First-principles data

Q: What does MS2 give for Ir3Sn7 (space group Im-3m)?
A: The N(E) within ~0.4 eV of EF is 0.278 states/eV per atom.

Task: estimate the GGA-PBEsol result for TiPdGe (space group Pnma) (+1% uniaxial strain along [001], other dimensions held) (remark: doubtful: the average over energy may be far from the value at the Fermi level itself, and can even change the other way).
Answer: N(E) within ~0.4 eV of EF 0.484 states/eV per atom

Q: What does WC give for Cu9Cd2Ge (space group P4/mmm)?
A: The N(E) within ~0.4 eV of EF is 0.262 states/eV per atom.

Q: What does WC give for Sn4Zn4SeSTe6 (space group P-1)?
A: The N(E) within ~0.4 eV of EF is 0.259 states/eV per atom.

Q: What does GGA-PBEsol give for GaB5P6 (space group P3m1)?
A: The N(E) within ~0.4 eV of EF is 0.108 states/eV per atom.

Q: What does MS0 give for Zr3TiSb2As2 (space group P3m1) (P3m1 order with 20% unlike pairs)?
A: The N(E) within ~0.4 eV of EF is 0.352 states/eV per atom.

Q: What does GGA-PBEsol give for PuIn2 (space group Cmmm) (remark: not the ground state)?
A: The N(E) within ~0.4 eV of EF is 2.474 states/eV per atom and the largest local spin magnetic moment μ_spin is 5.194 Bohr magnetons.

Q: What does r²SCAN give for Ru6Ag6CuNi3 (space group Fmm2) (+2.25% shear strain between [001] and [100])?
A: The N(E) within ~0.4 eV of EF is 0.971 states/eV per atom, the strain energy is 1.184 meV atom⁻¹ and the shearing stress is 1.178 GPa.

Task: estimate the GGA-PBEsol result for Mo3Si4C7 (space group R3m) (at 2.5 GPa) (remark: doubtful: the average over energy may be far from the value at the Fermi level itself, and can even change the other way).
Answer: N(E) within ~0.4 eV of EF 0.354 states/eV per atom

Task: estimate the vdW-DF-C09 result for AsO2 (space group Pmna) (at 1.5 GPa) (remark: doubtful: it relaxed to a cell whose proportions differ from the given one's by over 8%).
Answer: N(E) within ~0.4 eV of EF 0.039 states/eV per atom

Task: estimate the optPBE-vdW result for BeCu2PbTe4 (space group Ama2).
Answer: N(E) within ~0.4 eV of EF 0.392 states/eV per atom

Task: estimate the GGA-PBEsol result for ordered Co2Si0.5Ge0.5 (space group Pmc2_1).
Answer: N(E) within ~0.4 eV of EF 1.061 states/eV per atom, spin polarisation near the Fermi level -7.68 %, GH 106.2 GPa, Hill Young's modulus EH 276.6 GPa, largest local spin magnetic moment μ_spin 0.387 Bohr magnetons and VRH Poisson's ratio 0.302

Task: estimate the r2SCAN+SOC result for Sc6CuTeSe (space group P-62c).
Answer: N(E) within ~0.4 eV of EF 1.000 states/eV per atom and ΔE vs. P-6 order 5.225 meV atom⁻¹

Task: estimate the GGA-PBEsol result for ScAuAl (space group P-62c) (+0.8% biaxial strain in the (10-10) plane).
Answer: N(E) within ~0.4 eV of EF 0.470 states/eV per atom and mean in-plane stress σ∥ (positive = tensile) 1.433 GPa

Task: estimate the r2SCAN+rVV10 result for Ag5In2 (space group Cccm).
Answer: N(E) within ~0.4 eV of EF 0.299 states/eV per atom

Task: estimate the MVS result for BaMoWO6 (space group P-31c).
Answer: N(E) within ~0.4 eV of EF 0.292 states/eV per atom, spin polarisation near the Fermi level 99.86 % and largest local spin magnetic moment μ_spin 1.614 Bohr magnetons